Formula, System, Theory, Remark, Result
non-crystalline Ga-Zn oxide of metal composition Ga:Zn = 5:1, "Ga atom (bonded to 4 O; 3.61 Å from the defect) at an O vacancy holding one H (charge -1; as H on metal; the missing O was bonded to 3 Ga; nearest metals Ga at 1.6 Å, Ga at 2.1 Å, Ga at 2.2 Å, Zn at 3.2 Å and Ga at 3.6 Å)", r²SCAN, such values missed their lab check; a learned potential made the glass; metals trap two of the electrons, C_Q (e²qQ/h) of ⁷¹Ga -26.1 MHz; electric field gradient asymmetry parameter 0.33
non-crystalline Ga-Zn oxide of metal composition Ga:Zn = 2:1, "Ga atom (bonded to 4 O; 3.49 Å from the defect) at an O vacancy holding one H (charge -1; as H on metal; the missing O was bonded to 2 Ga and 2 Zn; nearest metals Ga at 1.8 Å, Zn at 2.1 Å, Zn at 2.1 Å, Ga at 2.4 Å and Ga at 3.3 Å)", HSE06 on r²SCAN geometries, such values missed their lab check; a learned potential made the glass; metals trap two of the electrons; includes a lasting rearrangement of the glass, C_Q (e²qQ/h) of ⁷¹Ga -19.3 MHz
non-crystalline In-Ga oxide of metal composition In:Ga = 1:5, "Ga atom (bonded to 4 O; 3.76 Å from the defect) at an O vacancy holding one H (charge -1; as H on metal; the missing O was bonded to 3 Ga; nearest metals Ga at 1.4 Å, Ga at 1.9 Å, Ga at 2.0 Å, Ga at 3.2 Å and Ga at 3.5 Å)", HSE06 on r²SCAN geometries, "such values missed their lab check; a learned potential made the glass; metals trap two of the electrons, and in HSE06 such forms are almost never as stable as charge +1", C_Q (e²qQ/h) of ⁷¹Ga 30.5 MHz
amorphous In-Ga-Zn oxide (In:Ga:Zn = 1:4:1), "Ga atom (bonded to 4 O at 1.80 to 1.89 Å), defect-free, quenched sample 5", HSE06 on r²SCAN geometries, "such values missed their lab check; a learned potential made the glass; the sign means little, as η is near 1", C_Q (e²qQ/h) of ⁷¹Ga 20.2 MHz
amorphous Ga2O3, "Ga atom (bonded to 3 O and 1 H; to 4 O without the defect; 1.70 Å from the defect) at an O vacancy holding one H (charge +1; as H on metal; the missing O was bonded to 3 Ga; nearest metals Ga at 1.7 Å, Ga at 1.9 Å, Ga at 2.8 Å, Ga at 2.9 Å and Ga at 3.2 Å)", HSE06 on r²SCAN geometries, such values missed their lab check; a learned potential made the glass, C_Q (e²qQ/h) of ⁷¹Ga 30.2 MHz
non-crystalline Ga-Zn oxide of metal composition Ga:Zn = 1:1, "Ga atom (bonded to 4 O; 3.15 Å from the defect) at an O vacancy (charge +2; the missing O was bonded to 2 Ga and 1 Zn; nearest metals Ga at 2.7 Å, Ga at 3.2 Å, Ga at 3.3 Å, Zn at 3.4 Å and Ga at 3.5 Å)", r²SCAN, such values missed their lab check; a learned potential made the glass; includes a lasting rearrangement of the glass, C_Q (e²qQ/h) of ⁷¹Ga 28.6 MHz; electric field gradient asymmetry parameter 0.60
non-crystalline In-Ga oxide of metal composition In:Ga = 1:2, "Ga atom (bonded to 4 O; 3.70 Å from the defect) at an O vacancy (charge 0; the missing O was bonded to 3 Ga; nearest metals Ga at 1.4 Å, Ga at 1.6 Å, Ga at 2.3 Å, In at 3.2 Å and In at 3.7 Å)", HSE06 on r²SCAN geometries, such values missed their lab check; a learned potential made the glass; includes a lasting rearrangement of the glass, C_Q (e²qQ/h) of ⁷¹Ga -16.8 MHz